Computed values

r2SCAN+rVV10 predicts that MnP-type NiSi (Pnma) has a mass density of 6.10 g/cm3, an energy above the convex hull of competing phases of -27 meV/atom, a cohesive energy (E_coh) of 5.35 eV atom⁻¹ and a DOS at the Fermi level of 0.25 per eV per atom. Experimentally, it has a density of 5.97 g/cm³ (orthorhombic, calculated from X-ray lattice constants).
DFT (PBEsol) gives Ba15Sn8MoTe24 (#1) a mass density of 5.62 g/cm3, an energy above the convex hull of competing phases of 116 meV/atom and a DOS at the Fermi level of 0.25 per eV per atom.
DFT (PBEsol) gives VFe2B4 (#71) a mass density of 6.35 g/cm3, an energy above the convex hull of competing phases of -3 meV/atom and a DOS at the Fermi level of 0.56 per eV per atom.
r2SCAN+rVV10 gives tetragonal spinel lithium zinc niobate a mass density of 4.99 g/cm3, an energy above the convex hull of competing phases of 1 meV/atom and a cohesive energy (E_coh) of 5.57 eV atom⁻¹.
r2SCAN meta-GGA predicts that SrCu2O2 (#141) has a mass density of 5.61 g/cm3, an energy above the convex hull of competing phases of 28 meV/atom and a cohesive energy (E_coh) of 4.57 eV atom⁻¹. Experiment gives SrCu2O2 (I41/amd) a density of 5.54 g/cm³ (single crystal, X-ray density, X-ray diffraction).
r2SCAN meta-GGA gives CaCu2Zn3 (#191) a mass density of 6.26 g/cm3, an energy above the convex hull of competing phases of -11 meV/atom, a cohesive energy (E_coh) of 2.62 eV atom⁻¹ and a DOS at the Fermi level of 0.39 per eV per atom.
r2SCAN meta-GGA gives Hf2Ti3Ge3 (P63/mcm) a mass density of 8.44 g/cm3, an energy above the convex hull of competing phases of 166 meV/atom, a cohesive energy (E_coh) of 5.43 eV atom⁻¹ and a DOS at the Fermi level of 0.54 per eV per atom.
r2SCAN+rVV10 predicts that LiTi5Sb3 (#193) has a mass density of 6.37 g/cm3, an energy above the convex hull of competing phases of 100 meV/atom, a cohesive energy (E_coh) of 4.34 eV atom⁻¹ and a DOS at the Fermi level of 0.47 per eV per atom.
r2SCAN meta-GGA predicts that D024 ZrPd3 (#194) (NM calculation) has a mass density of 10.65 g/cm3, a cohesive energy (E_coh) of 5.34 eV atom⁻¹ and a DOS at the Fermi level of 0.193 per eV per atom.
r2SCAN+rVV10 gives Cu2GeTe2S (Cc) a mass density of 5.76 g/cm3, an energy above the convex hull of competing phases of 69 meV/atom and a cohesive energy (E_coh) of 3.55 eV atom⁻¹.
r2SCAN meta-GGA predicts that TaNiP (#62) has a mass density of 11.76 g/cm3, an energy above the convex hull of competing phases of 0 meV/atom, a cohesive energy (E_coh) of 6.14 eV atom⁻¹ and a DOS at the Fermi level of 0.13 per eV per atom.
r2SCAN+rVV10 predicts that Ag8Hg8NiSb7Se16 (#1) has a mass density of 7.73 g/cm3, an energy above the convex hull of competing phases of 74 meV/atom, a cohesive energy (E_coh) of 2.61 eV atom⁻¹ and a DOS at the Fermi level of 0.22 per eV per atom.
r2SCAN meta-GGA predicts that YScAl (#63) has a mass density of 3.70 g/cm3, an energy above the convex hull of competing phases of 37 meV/atom, a cohesive energy (E_coh) of 4.23 eV atom⁻¹ and a DOS at the Fermi level of 0.81 per eV per atom.
r2SCAN+rVV10 gives LaMgPdSi2 (#119) a mass density of 5.65 g/cm3, an energy above the convex hull of competing phases of -19 meV/atom, a cohesive energy (E_coh) of 4.83 eV atom⁻¹ and a DOS at the Fermi level of 0.25 per eV per atom.
r2SCAN meta-GGA gives Mn5Co6Si (#71) a mass density of 8.07 g/cm3, an energy above the convex hull of competing phases of 49 meV/atom, a cohesive energy (E_coh) of 4.32 eV atom⁻¹ and a DOS at the Fermi level of 0.49 per eV per atom.
r2SCAN meta-GGA gives Dy3Ni2B2N3 (I4/mmm) a mass density of 9.28 g/cm3, an energy above the convex hull of competing phases of -4 meV/atom and a DOS at the Fermi level of 0.26 per eV per atom.
r2SCAN meta-GGA predicts that Cd32S32F (#215) (NM calculation) has a mass density of 5.88 g/cm3, a cohesive energy (E_coh) of 2.72 eV atom⁻¹ and a DOS at the Fermi level of 0.275 per eV per atom.
r2SCAN+rVV10 predicts that lithium tetrathioantimonate (#31) has a mass density of 2.61 g/cm3, an energy above the convex hull of competing phases of -22 meV/atom and a cohesive energy (E_coh) of 3.48 eV atom⁻¹.
r2SCAN meta-GGA predicts that Sc3SbSe2 (#166) has a mass density of 5.12 g/cm3, an energy above the convex hull of competing phases of 46 meV/atom, a cohesive energy (E_coh) of 4.84 eV atom⁻¹ and a DOS at the Fermi level of 0.35 per eV per atom.
r2SCAN meta-GGA predicts that TbAl4 (#74) has a mass density of 4.71 g/cm3, an energy above the convex hull of competing phases of 14 meV/atom and a DOS at the Fermi level of 0.25 per eV per atom. Measurements on TbAl4 (phase not stated) find a density of 4.661 g/cm³ (X-ray density).
r2SCAN+U predicts that AgFe2Mo3O12 (#2) has a mass density of 4.52 g/cm3 and an energy above the convex hull of competing phases of 19 meV/atom.
r2SCAN meta-GGA gives Pr3ErO6 (#148) a mass density of 6.76 g/cm3 and an energy above the convex hull of competing phases of -6 meV/atom.
r2SCAN+rVV10 predicts that BaPb2H2(CO3)2 (#166) has a mass density of 6.17 g/cm3, an energy above the convex hull of competing phases of 136 meV/atom and a cohesive energy (E_coh) of 4.98 eV atom⁻¹.
DFT-LDA predicts that NiPt3Si4 (#11) has a mass density of 11.29 g/cm3, an energy above the convex hull of competing phases of 5 meV/atom and a DOS at the Fermi level of 0.27 per eV per atom.
optB86b-vdW gives platinum ditelluride (#164) a mass density of 9.96 g/cm3, an energy above the convex hull of competing phases of -72 meV/atom and a DOS at the Fermi level of 0.46 per eV per atom. When it is measured, the density is 9.8 g/cm³ (CdI2 type, single crystal, slightly Pt-deficient, trace S, hydrostatic weighing).
r2SCAN+rVV10 gives Zn3AuGaS5 (#1) a mass density of 5.18 g/cm3, an energy above the convex hull of competing phases of 61 meV/atom and a cohesive energy (E_coh) of 3.47 eV atom⁻¹.
r2SCAN meta-GGA predicts that hcp scandium (NM calculation) has a mass density of 3.00 g/cm3, a cohesive energy (E_coh) of 3.99 eV atom⁻¹ and a DOS at the Fermi level of 2.054 per eV per atom. In experiments on Sc (P63/mmc), the cohesive energy is 3.92 eV per atom (sublimation energy). In experiments on Sc (hcp, P63/mmc), the density is 2.985 g/cm³.
r2SCAN+rVV10 predicts that Cs2CdSnO4 (#82) has a mass density of 5.64 g/cm3, an energy above the convex hull of competing phases of 67 meV/atom and a cohesive energy (E_coh) of 3.86 eV atom⁻¹.
r2SCAN meta-GGA gives Ba3PdZn2 (#12) a mass density of 5.13 g/cm3, an energy above the convex hull of competing phases of 33 meV/atom, a cohesive energy (E_coh) of 2.53 eV atom⁻¹ and a DOS at the Fermi level of 0.79 per eV per atom.
r2SCAN meta-GGA gives BaP3 (#12) a mass density of 3.82 g/cm3, an energy above the convex hull of competing phases of -33 meV/atom and a cohesive energy (E_coh) of 3.89 eV atom⁻¹.
r2SCAN meta-GGA predicts that ErPt2Si2 (P4/nmm) has a mass density of 12.05 g/cm3, an energy above the convex hull of competing phases of -53 meV/atom and a DOS at the Fermi level of 0.43 per eV per atom.
r2SCAN meta-GGA predicts that Y2B4C (#71) has a mass density of 4.75 g/cm3, an energy above the convex hull of competing phases of -6 meV/atom, a cohesive energy (E_coh) of 6.45 eV atom⁻¹ and a DOS at the Fermi level of 0.22 per eV per atom.